Calculated properties

[r2SCAN] tetragonal Ti4AuAgCa2O12 (space group P42/nmc, No. 137): B_0 = 195 GPa
[r2SCAN] orthorhombic IrRhCa (space group Imma, No. 74), (101) slab: E_vac − E_F = 2.72 eV
[r2SCAN] AlTa2Ti2C3 MAX phase: crystal density = 8.66 g/cc, energy above the lowest-energy combination of other phases = 37 meV per atom, cohesive energy = 7.24 eV per atom, electronic density of states at the Fermi level N(E_F) = 0.53 per eV per atom
[r2SCAN] rhombohedral GaInS2 (space group R3m, No. 160): magnetization M = 0.00 Bohr magnetons per atom
[r2SCAN] NbW7 (space group P4/mmm): atomic volume = 16.1 Å³/atom
[r2SCAN+rVV10] monoclinic InCdKSe3 (space group Cc, No. 9): E_form = -0.98 eV per atom
[PBEsol] rhombohedral NbTaO3F3 (space group R3m, No. 160): calculated E_g = 0.00 eV
[r2SCAN] cubic Co2Gd (space group Fd-3m, No. 227), (111) slab: E_vac − E_F = 2.56 eV